Calculated properties

formula & space group & method & result \\
\hline
MoMn4Ru & F-43m & r2SCAN & formation energy 0.13 eV/atom \\
Sn₂Ga₂Se₅ & Pna2₁ & r²SCAN+rVV10 & hole mass (along c) 0.23 m_e; hole mass (along a) 1.3 m_e; hole mass (along b) 2.7 m_e \\
PtN₄H₁₂Cl₂ & I4/mmm & r²SCAN+rVV10 & distance to the next valence band 0.84 eV \\
Cu₂Ti₃Zr₂ & R3m & r2SCAN & resistivity times mean free path along worst axis 24.8 ×10⁻¹⁶ Ω m² \\
Cu6InO8Cl & Fm-3m & HSE06 & sizes of the largest moments within atomic spheres (Cu) 0.72 μB \\
Zn₄AuAg & C2/m & r2SCAN & elastic constant (C11) 154 GPa; elastic constant (C12) 98.5 GPa; elastic constant (C13) 80.3 GPa; elastic constant (C22) 166 GPa; elastic constant (C23) 97.5 GPa; elastic constant (C33) 139 GPa \\
Ga₇Pd₂Ca₃ & R3̄m & r2SCAN & formation energy -0.58 eV/atom \\
GaZn₃La₂Ge₄ & P4̄m2 & r2SCAN & states at the Fermi level per eV per atom of its element (La 5d) 0.43; states at the Fermi level per eV per atom of its element (La 4f) 0.16; states at the Fermi level per eV per atom of its element (Zn 3d) 0.010; states at the Fermi level per eV per atom of its element (Ga 4s) 0.083; states at the Fermi level per eV per atom of its element (Ga 4p) 0.22; states at the Fermi level per eV per atom of its element (Ge 4s) 0.045 \\
Mo₄W₃V₄ & C2/m & r2SCAN & volume 14.8 Å³/atom \\
CaRhAs & I4/mmm & r2SCAN & formation energy -0.98 eV/atom \\
IrIn₆O₁₂ & R3̄ & r2SCAN & bulk over shear modulus 2.68; longitudinal sound speed 5.77 km/s; transverse sound speed 2.88 km/s; mean sound speed 3.23 km/s; Debye temperature 417 K; minimum lattice thermal conductivity 1.2 W/(m K) \\
AgTi₄Si₄ & C2/m & r2SCAN & interband ε2 (0.5 eV) 44; interband ε2 (0.75 eV) 48; interband ε2 (1 eV) 39; interband ε2 (1.25 eV) 30; interband ε2 (1.5 eV) 24; interband ε2 (2 eV) 19 \\
NiCoTi₄ & F4̄3m & r2SCAN & field gradient Vzz (Co) 5.22 ×10²¹ V/m²; field gradient's asymmetry (Co) 0.00; quadrupole coupling size (Co) 53.0 MHz; highest NQR line (Co) 11.4 MHz; field gradient Vzz (Ni) 1.62 ×10²¹ V/m²; field gradient's asymmetry (Ni) 0.00 \\
Sr2FePuO6 & P21/c & r²SCAN+U & site moments (Fe) 3.98 μB; site moments (Pu) 2.92 μB \\
PbLi₂SiSe₃S & Cm & r2SCAN & theoretical least direct gap 2.28 eV; theoretical band gap with spin-orbit coupling 1.46 eV \\
Ti2AgAl3 & R-3m & r2SCAN & reflectance (450 nm) 45 %; reflectance (550 nm) 51 %; reflectance (633 nm) 55 %; reflectance (650 nm) 55 % \\